C interstitial at the asymmetric Σ23 (5 -14 3)/(-5 -13 6) grain boundary in bcc Mo (40.5° misorientation), ML-potential energy ranking 52 of 82 (1 = lowest energy), solute loading 0.66 atoms per nm² by LAK + Landauer transport (remark: the same calculation in r2SCAN missed its lab check on pure metals' clean boundaries) → ΔγGB (specific resistance change from the clean GB) 0.055 fΩ m², RA product 1.03 fΩ m², average reflection probability R for electrons incident from the (5 -14 3) grain 55.1 %, average reflection probability R for electrons incident from the (-5 -13 6) grain 54.3 %, areal Landauer conductance 0.5311 ×10¹⁵ S/m²